Simulation summary

Calculations on subsurface interstitial H under the W(110) surface (the most weakly bound atom of an adsorbed layer of 10.5 H atoms/nm² (6 per cell), with the others left on the surface, most stable site 2.15 to 4.3 Å deep) with rev-vdW-DF2 (remark: this method missed its lab check on pure metals) yield a relative energy vs. surface H of 1.59 eV.
Calculations on the gas-phase abstraction Ta((CH3)3CN)(N(CH3)2)3 + OH → Ta((CH3)3CN)(CH3NCH2)(N(CH3)2)2 + H2O with ωB97X-D3(BJ) yield a Hirshfeld charge of Ta in the first product of 0.68 e, a r(O–H) for the bond formed in the second product of 0.96 Å, a MBO of the newly formed O–H bond in product 2 of 1.00 and a partial atomic charge of oxygen in the second product (Hirshfeld method) of -0.33 e.
Calculations on an O atom (neighbours In at 2.16 Å (which has 6 O), In at 2.16 Å (6 O), In at 2.23 Å (6 O), In at 2.24 Å (6 O)) in amorphous InGaZnO_x (In/Ga/Zn molar ratio 4/1/1) (no defects, quench #7, broadening = 1 eV, energy calibrated to expt. ZnO peak) with r2SCAN with a full core hole (remark: such values missed their lab check; a learned potential made the glass) yield a rising-edge energy at 0.25 Mb in the O K-edge absorption spectrum of 531.75 eV, a center of gravity of the O K-edge absorption from 528 to 548 eV of 538.05 eV, an energy position of peak 1 of 2 in the O K-edge X-ray absorption near-edge structure of 533.1 eV and an energy of the 2nd of 2 maxima in the oxygen K-edge X-ray absorption spectrum of 537.9 eV.
With LAK on r2SCAN geometries, we obtain for an O atom (bonded to 3 Ga; 2.73 Å from the defect) at an O vacancy (charge +2; the missing O was bonded to 2 Ga and 1 Zn; nearest metals Ga at 1.9 Å, Zn at 2.1 Å, Ga at 2.6 Å, Ga at 3.4 Å and Ga at 3.4 Å) in amorphous InGaZnO_x (In/Ga/Zn molar ratio 1/4/1) (remark: such values missed their lab check; a learned potential made the glass; includes a lasting rearrangement of the glass) a C_Q (e²qQ/h) of ¹⁷O of 5.35 MHz.